Computed values

| Formula | Case | Functional | Result |
|---|---|---|---|
| intermediate in the gas-phase ligand-exchange reaction CoCl2 + AlH(CH3)2 → CoHCl + Al(CH3)2Cl | quartet, with both the old and the new bonds | ωB97X-D3(BJ) | Co–Cl distance (bond broken in the reaction) 2.29 angstrom; Mayer bond order of the Co–Cl bond broken in the reaction 0.62; Al–H distance (bond broken in the reaction) 1.75 angstrom; Mayer bond order of the Al–H bond broken in the reaction 0.44; Co-H internuclear distance for the bond formed in going from reactants to products 1.68 angstrom; bond order (Mayer) of the Co–H bond formed on going from reactants to products 0.53 |
| the transition state of the gas-phase ligand exchange CoCl2 + SiH2Cl2 → CoHCl + SiHCl3 | quartet path | ωB97X-D3(BJ) | bond-breaking Co···Cl distance 2.32 angstrom; bond order (Mayer) of the Co–Cl bond undergoing cleavage 0.57; bond-breaking Si···H distance 1.60 angstrom; bond order (Mayer) of the Si–H bond undergoing cleavage 0.59; forming Co–H bond length 1.74 angstrom; Mayer bond order of the forming Co-H bond 0.35 |